[r2SCAN+rVV10] unsupported (101) slab of rutile TiO2 (space group P42/mnm) containing 6 cation layers, cell: 2×1, cell area: 50 Å², HF uptake: 5 per face per cell (remark: not checked against measurements): interlayer spacing between cation layers 1 and 2 (numbered from the surface, averaged over both faces) = 2.513 Å, interlayer spacing between cation layers 2 and 3 (numbered from the surface, averaged over both faces) = 2.460 Å, interlayer spacing between cation layers 3 and 4 (numbered from the surface, averaged over both faces) = 2.501 Å